Computed values

| crystal | space group | case | theory | remark | result |
|---|---|---|---|---|---|
| Al₃Sc | Pm3̄m, No. 221 | Ga replacing Sc at the coherent twin interface with (111) twin plane, mirror-type twin boundary | r2SCAN (VASP) | - | Bader charge of Ga (on the site nearest the fault plane) -0.5 e; shortest Ga-Al distance (on the site nearest the fault plane) 2.824 Å; displacement of Ga off its site (on the site nearest the fault plane) 0.00 Å; Bader charge of Ga (far from the fault) -0.5 e; shortest Ga-Al distance (far from the fault) 2.825 Å; displacement of Ga off its site (far from the fault) 0.05 Å |
| reaction Ni(EtCp)2* → Ni(cyclo[C(CHCH3)CHCHCHCH])(EtCp)* + H* on Ni-terminated δ-Ni2Si(100) (axes b < a < c) precovered with 22.9 Ni per nm² | - | supercell area of 1.57 nm² | optB88-vdW//rev-vdW-DF2 | the same calculation in rev-vdW-DF2 missed its lab check on clean surfaces' barriers | activation barrier from the adsorbed reactant 0.33 eV; energy of the transition state relative to the gas-phase reactant -2.18 eV; energy of the transition state less that on the clean surface, both relative to the gas -0.76 eV |
| clean (110) surface of RuAl | - | Cl atom (in Cl3OW; bonded to W, and to Al and 2 Ru of the surface) of reacted WOCl4 (split into Cl3OW (on Al and Ru) and Cl (on Al and Ru)), coverage 1.00 × 10¹⁴ cm⁻² | RPBE ΔSCF on r2SCAN+rVV10 geometries | not checked against measurements; other products may be lower | core-level Cl 2p3/2 binding-energy shift (relative to Cl bonded to W in gaseous WOCl4, after adding the adsorbate-free surface's work function) -2.34 eV |
| the gas-phase dissociation NbFCl4 → NbFCl3 + Cl | - | - | PBE0-D3(BJ)//ωB97X-D3(BJ) | not checked against measurements | bond dissociation energy at 0 K 3.05 eV |
| BH₂OH* → BH₂* + OH* on W(110) | - | - | optB88-vdW//rev-vdW-DF2 | the same calculation in rev-vdW-DF2 missed its lab check | activation barrier from the adsorbed reactant 0.63 eV; energy of the transition state relative to the gas-phase reactant -1.55 eV |
| amorphous Al₂O₃ with 7.2 OH/nm² | - | trimethylaluminium adsorbed on a full inhibitor layer of (dimethylamino)trimethylsilane (bound by SiMe3(NMe2) + H* → SiC3H9* + C2H7N; 2.7 per nm²), less one molecule per cell,, surface cell area 1.11 nm² | transition-state theory on r2SCAN+rVV10 | not checked against measurements; one patch of a glass that a learned potential made; the slab has a lower form; with estimated vibrations | Arrhenius activation energy of molecular desorption (250 °C) 1.77 eV; log10 of the prefactor of molecular desorption in s⁻¹ (250 °C) 19.0; log10 of the rate constant of molecular desorption in s⁻¹ (150 °C) -2.1; log10 of the rate constant of molecular desorption in s⁻¹ (250 °C) 1.9; log10 of the rate constant of molecular desorption in s⁻¹ (350 °C) 4.7 |
| Ru | P6₃/mmc, No. 194 | self-supporting film (orientation (0001), thickness 0.64 nm), thickness: 3 atomic layers, top-side adsorbate: ordered N at 7.9 atoms/nm², temperature: 300 K, transport direction: [11̄00] | PBEsol on rescaled r2SCAN geometries | not checked against measurements | ballistic conductance per width (Fermi level shifted by -0.2 eV) 11.6 G₀/nm; ballistic conductance per width (Fermi level shifted by -0.1 eV) 12.8 G₀/nm; ballistic conductance per width (Fermi level shifted by +0.1 eV) 12.1 G₀/nm; ballistic conductance per width (Fermi level shifted by +0.2 eV) 11.7 G₀/nm |
| amorphous SiO2 with 4.1 OH per nm² | - | reaction [C2H3O2]* + HfCl4 → Cl* + [C2H3O2]HfCl3 at a full inhibitor layer of acetic acid (bound by AcOH + OH* → C2H3O2* + H2O; 3.4 per nm²), 1.45 nm² cell | r2SCAN+rVV10 | an unconfirmed saddle; one patch of a glass that a learned potential made; the slab has a lower form | Bader charge of the reacting Si atom at the transition state 3.31 e; Bader charge of the reacting O atom at the transition state -1.36 e; Bader charge of the reacting Hf atom at the transition state 2.53 e; Bader charge of the reacting Cl atom at the transition state -0.66 e |
| gaseous PCl2 | - | name: phosphorus dichloride | PBE0-D3(BJ)//ωB97X-D3(BJ) | not checked against measurements | vertical ionization energy 8.86 eV; adiabatic ionization energy 8.70 eV; vertical electron affinity 1.25 eV; adiabatic electron affinity 1.48 eV; anion vertical detachment energy 1.67 eV |
| bixbyite In2O3 | Ia-3 | vacancy of O, net spin 0 μB at charge +2 and 1 μB at charge +1 | r²SCAN | one charge would lose its carrier to a band; from an extrapolated curve; such values missed their lab check | relaxation energy (charge +1, from the geometry of charge +2) 0.31 eV; Huang Rhys factor (charge +1, from the geometry of charge +2) 9.9 |
| RuSb | Pnma, No. 62 | DFT-r2SCAN optimised structure, b0 < a0 < c0 | r2SCAN+SOC + Boltzmann transport with a constant mean free path | the same calculation in r2SCAN missed its lab check; a component's sign depends on the scattering that is assumed | ordinary weak-field Hall coefficient at 295 K (negative if electron-like) (field along a) 2.33 ×10⁻¹⁰ m³/C; ordinary weak-field Hall coefficient at 295 K (negative if electron-like) (field along b) 0.798 ×10⁻¹⁰ m³/C; ordinary weak-field Hall coefficient at 295 K (negative if electron-like) (field along c) 1.46 ×10⁻¹⁰ m³/C; ordinary weak-field Hall coefficient at 295 K (negative if electron-like) (averaged over directions) 1.53 ×10⁻¹⁰ m³/C |
| ceria (CeO₂) | Fm3̄m, No. 225 | Mg replacing Ce (MgCe) | r²SCAN | this charge state isn't settled | distance from the Mg atom to its nearest neighbour, O (charge 0) 2.04 Å; displacement of the Mg atom from the lattice site (charge 0) 0.47 Å; distance from the Mg atom to its nearest neighbour, O (charge -2) 2.33 Å; displacement of the Mg atom from the lattice site (charge -2) 0.03 Å |
| atomic H adsorbed on GaAs(100)-(2×2), ending in As dimers with one H each | - | coverage of 0.78 × 10¹⁴ cm⁻² | r2SCAN+rVV10 | at best metastable, as a reacted form is lower in r2SCAN+rVV10; a bond of the surface opens | deformation energy of the surface 1.79 eV; interaction energy of the deformed adsorbate and surface -3.38 eV; nonlocal dispersion term of the adsorption energy -0.02 eV; zero-point energy change on adsorption 0.21 eV; highest harmonic wavenumber of the adsorbate 2187 cm-1 |
| Si(100)-(2×1), with one OH and one H on each dimer, and every OH on the same side of the row | - | Cl atom (in BCl2; bonded to B; one of 2 alike) of reacted BCl3 (split into BCl2HO (with OH from the slab, with no bond to the surface) and Cl (on Si)), coverage 0.85 per nm² | r2SCAN+rVV10 | other products may be lower | bond length Cl-B 1.76 Å; height above the adsorbate-free surface's top heavy atom 2.5 Å |
| gaseous CH2ClI | - | name: chloroiodomethane | B2GP-PLYP-D3(BJ)//ωB97X-D3(BJ) | not checked against measurements | adiabatic electron affinity (the anion is in loosely held pieces) 1.16 eV; anion vertical detachment energy (the anion is in loosely held pieces) 3.19 eV |
| a-InGaZnO₄ at a low density of 5.53 g/cm³ | - | Ga atom (bonded to 4 O; 3.37 Å from the defect) at interstitial H (charge -1; as a hydroxyl; nearest metals Ga at 2.4 Å, Zn at 2.5 Å, In at 3.1 Å, Ga at 3.4 Å and Zn at 3.6 Å) | LAK on r2SCAN geometries | such values missed their lab check; a learned potential made the glass; metals trap two of the electrons, and in HSE06 such forms are almost never as stable as charge +1; includes a lasting rearrangement of the glass | quadrupole coupling C_Q of ⁷¹Ga 15.6 MHz |